Formula; Space group; System; Method; Remark; Result
gaseous MoCl(NCMe)2; -; name: bis(acetonitrile)chloromolybdenum; ωB97M-V//ωB97X-D3(BJ); -; ground-state spin multiplicity 6
CoAl (cobalt monoaluminide); No. 221; Cl interstitial defect (Cl_i), most stable site, Cl next to 4 Co and 2 Al, Cl taken from HCl with release of H2; PBEsol on rescaled r²SCAN geometries; "not checked against measurements; run without spin, though r2SCAN would give the crystal moments; the small cell strains the interstitial, raising its energy"; "solution energy (without zero-point energy) 7.65 eV; solution energy (with zero-point energy from r2SCAN) 7.68 eV"
a free-standing (110) film of 4 cation layers cut from non-polar orthorhombic (Pbcn) HfO2; -; indexed on a 4.9 × 5.7 × 5.2 Å cell, bare; one-shot HSE06 on r²SCAN+rVV10 orbitals and geometries; "this method missed its lab check; the k-mesh can miss a band edge"; ionisation energy (from the bulk band edge, mean of both faces) 7.80 eV
gas-phase reaction GeH3(NHMe) → GeH4 + HN=CH2; -; -; PBE0-D3(BJ); not checked against measurements; "reaction enthalpy at 298 K 111.2 kJ/mol; reaction entropy at 298 K and 1 bar 129 J/(mol K)"
the aqueous equilibrium [Ru(C2H3N3)(H2O)5]²⁺ ⇌ [Ru(C2H2N3)(H2O)5]⁺ + H⁺; -; ligand, in any protonation state: 1,2,4-triazole; PBE0-D3(BJ)/SMD//B3LYP-D4 with 12 explicit outer waters; "the same calculation in ωB97M-V/SMD missed its lab check; the method's mean absolute error on like measurements is 2.2 log units"; pKa at 25 °C 3.7
Al0.83Sc0.17N (wurtzite), La content 8.33% of cation sites; -; stress-free, one quasi-random Al36Sc8La4N48 cell; r²SCAN+rVV10; -; longitudinal sound speed along c at open circuit 8.79 km/s
InGaZnO4 (amorphous, quench rate = 270 K/ps); -; "O atom (bonded to 1 In, 1 Ga and 1 Zn; 3.52 Å from the defect) at an O vacancy holding one H (charge +1; as H on metal; the missing O was bonded to 1 In, 1 Ga and 2 Zn; nearest metals Ga at 1.9 Å, Zn at 2.4 Å, Zn at 2.5 Å, In at 2.8 Å and Ga at 3.3 Å)"; r2SCAN; "not checked against measurements; a learned potential made the glass; without the cell's charged background, about 0.2 eV higher per unit of positive charge; with the core hole its sign may differ"; "initial-state O 1s binding-energy shift (relative to its element's mean in the defect-free film) 0.00 eV; initial-state O 1s binding-energy shift (relative to the same atom without the defect) 0.17 eV"
non-crystalline In–Ga–Zn oxide with [In]:[Ga]:[Zn] = 5:1:3; -; "Zn atom (bonded to 4 O; to 5 O without the defect; 2.73 Å from the defect) at interstitial H (charge -1; as H on metal; nearest metals In at 1.8 Å, In at 2.3 Å, In at 2.4 Å, Zn at 2.7 Å and In at 3.4 Å)"; r2SCAN; "not checked against measurements; a learned potential made the glass; usually not the lowest form at this charge; includes a lasting rearrangement of the glass; without the cell's charged background, about 0.2 eV higher per unit of positive charge; with the core hole its sign may differ"; "initial-state Zn 1s binding-energy shift (relative to its element's mean in the defect-free film) -0.16 eV; initial-state Zn 1s binding-energy shift (relative to the same atom without the defect) 0.15 eV"